amorphous Ga-Zn oxide (Ga:Zn = 1:5), Zn atom (bonded to 3 O and 1 H; to 4 O without the defect; 1.68 Å from the defect) at an O vacancy holding one H (charge +1; as H on metal; the missing O was bonded to 1 Ga and 2 Zn; nearest metals Zn at 1.7 Å, Zn at 1.8 Å, Ga at 2.9 Å, Zn at 3.0 Å and Zn at 3.5 Å) by HSE06 on r2SCAN geometries (remark: such values missed their lab check; a learned potential made the glass) → ⁶⁷Zn quadrupolar coupling constant C_Q 49.4 MHz
amorphous Ga-Zn-O with Ga:Zn = 1:1, Zn atom (bonded to 4 O; 2.59 Å from the defect) at an O vacancy holding two H (charge +2; as one H on metal and a hydroxyl; the missing O was bonded to 2 Ga and 1 Zn; nearest metals Ga at 1.8 Å, Zn at 2.2 Å, Ga at 2.9 Å, Zn at 3.1 Å and Ga at 3.2 Å) by HSE06 on r2SCAN geometries (remark: such values missed their lab check; a learned potential made the glass) → ⁶⁷Zn quadrupolar coupling constant C_Q -18.6 MHz
amorphous In-Zn oxide (In:Zn = 1:5), Zn atom (bonded to 4 O; 3.89 Å from the defect) at an O vacancy (charge 0; the missing O was bonded to 4 Zn; nearest metals Zn at 1.6 Å, Zn at 1.7 Å, Zn at 1.8 Å, Zn at 2.0 Å and Zn at 3.4 Å) by HSE06 on r2SCAN geometries (remark: such values missed their lab check; a learned potential made the glass) → ⁶⁷Zn quadrupolar coupling constant C_Q 16.3 MHz
amorphous In-Zn-O with In:Zn = 1:2, Zn atom (bonded to 4 O; 2.61 Å from the defect) at interstitial H (charge +1; as a hydroxyl; nearest metals Zn at 2.4 Å, Zn at 2.5 Å, Zn at 2.6 Å, In at 2.7 Å and Zn at 3.0 Å) by HSE06 on r2SCAN geometries (remark: such values missed their lab check; a learned potential made the glass) → ⁶⁷Zn quadrupolar coupling constant C_Q 23.6 MHz
amorphous Ga-Zn oxide (Ga:Zn = 1:2), Zn atom (bonded to 5 O at 1.99 to 2.13 Å), defect-free, quenched sample 3 by LAK on r2SCAN geometries (remark: such values missed their lab check; a learned potential made the glass) → ⁶⁷Zn quadrupolar coupling constant C_Q -10.6 MHz
amorphous In-Ga-Zn oxide (In:Ga:Zn = 1:3:6), Zn atom (bonded to 4 O; 3.58 Å from the defect) at an O vacancy holding one H (charge -1; as H on metal; the missing O was bonded to 2 Ga and 1 Zn; nearest metals Ga at 1.7 Å, Zn at 1.9 Å, Ga at 2.5 Å, Zn at 3.2 Å and Ga at 3.3 Å) by DFT-r2SCAN (remark: such values missed their lab check; a learned potential made the glass; it may ionize in a larger cell; metals trap two of the electrons, and in HSE06 such forms are almost never as stable as charge +1) → ⁶⁷Zn quadrupolar coupling constant C_Q -19.4 MHz, ηQ 0.86